{"compound": "(C4H4N2)(C2I2)", "space_group": "P-1, no. 2", "system": "window: 150 250", "method": "r2SCAN+D4", "phonon frequency ω of the strongest Raman-active mode with 150 < ω < 250 cm⁻¹ [cm⁻¹]": 184, "scattering efficiency S of the strongest band at Raman shifts from 150 to 250 cm⁻¹ [10⁻⁹ per cm and steradian]": 511.2, "total Raman scattering efficiency in the 150–250 cm⁻¹ range (excluding LO modes) [10⁻⁹ per cm and steradian]": 511.2, "peak area of the strongest Raman mode in the 150–250 cm⁻¹ region normalized to the area of the entire spectrum [%]": 26, "ω_max(Γ) without LO-TO splitting [cm⁻¹]": 3180}